{"compound": "solid-phase Ru(C₅H₅)₂", "system": "orthorhombic molecular crystal, Pnma (No. 62), Z = 4", "method": "PBE0-D4//rev-vdW-DF2", "remark": "the same calculation in rev-vdW-DF2 missed its lab check on differences between like compounds; melting and decomposition are ignored; this method overstates metal-organics' vapor pressures, on average over tenfold", "log10 of the vapor pressure in Pa (25 °C)": 1.2, "log10 of the vapor pressure in Pa (75 °C)": 3.1, "log10 of the vapor pressure in Pa (125 °C)": 4.5, "sublimation temperature at a vapor pressure of 1 Torr [K]": 321}
{"compound": "solid Al2(C4H10NO)2(Me)4 (C4H10NO has SMILES CNCCC[O-])", "system": "molecular crystal, sp. gr. P21/c, Z(primitive) = 2", "method": "PBE0-D4//rev-vdW-DF2", "remark": "the same calculation in rev-vdW-DF2 missed its lab check on differences between like compounds; melting and decomposition are ignored; this method overstates metal-organics' vapor pressures, on average over tenfold", "log10 of the vapor pressure in Pa (25 °C)": -2.6, "log10 of the vapor pressure in Pa (100 °C)": 1.3, "log10 of the vapor pressure in Pa (150 °C)": 3.2, "log10 of the vapor pressure in Pa (200 °C)": 4.6, "sublimation temperature at a vapor pressure of 1 Torr [K]": 393}